{"compound": "monoclinic WCrSi4(100) slab", "space_group": "C2/m", "system": "11.5 Å film", "method": "r2SCAN", "remark": "doubtful", "density of states within about 0.2 eV of the Fermi energy [states/eV per atom]": 0.395}
{"compound": "V5B2Si", "space_group": "I4/mcm", "system": "Cl substituting for B, 25% Cl", "method": "r2SCAN", "density of states within about 0.4 eV of the Fermi energy [states/eV per atom]": 0.474}